Crystal  Case  Functional  Remark  Optical transition level for charge -1 → 0 above EV of 4H-SiC [eV]  E(q = 0, geometry of q = -1) − E(q = 0, relaxed geometry) [eV]  Mass-weighted structural difference between the equilibrium geometries in charge states 0 and -1 [amu^½ Å]
interstitial O near the interface of SiO2 on the polar faces of 4H-SiC  2.0 Å into the amorphous SiO2 from interface 2, the C face, (000-1), of 4H-SiC against SiO2, bonded to 1 O + 1 Si at charge 0, bonded to 2 Si at charge -2  HSE06 hybrid DFT  one site in one model; its rebonding leaves an atom further out short of a bond; its depth differs with its charge; this method missed its lab check; includes rebonding  0.08  1.11  12.4